First-principles data

DFT (r2SCAN) run on Au2Co3Ta4(110) surface (space group I4/mmm, tetragonal) finished: work function Φ = 4.5 eV
DFT (r2SCAN) run on Mg2NCl (space group R-3m, rhombohedral) finished: shear modulus G = 55 GPa, E = 136 GPa
the study of adsorption in HSE06+D4 (starting from r2SCAN+rVV10's structures) run on TlCu3S2 (space group C2/m), (001) surface finished: E_ads of CO (HSE06+D4) = -0.26 eV
DFT (r2SCAN) run on CaCe3Co4Si4 (space group P4mm) finished: E_f = -0.6 eV atom⁻¹
hybrid DFT (HSE06) run on LaBa2SF5 (space group P4/nmm, tetragonal) finished: calculated minimum direct energy gap = 3.00 eV
DFT (r2SCAN) run on PbCd15Ge8Si8P32(011) surface (space group P2, monoclinic) finished: surface energy per unit area = 0.7 J/m^2
r2SCANh run on ReCu16B15S32 (space group P-4, tetragonal) finished: net magnetization = 0.0 μ_B/atom
DFT (r2SCAN) run on CsRbBa3Mo3Re2O20 (space group C2) finished: volumetric mass density = 4.89 g cm⁻³, decomposition energy (negative if stable) = 25 meV per atom, cohesion energy = 5.66 eV atom⁻¹